At the r2SCAN+rVV10 level, hydrogen chloride phase III (100) shows a surface formation energy of 0.09 J m-2.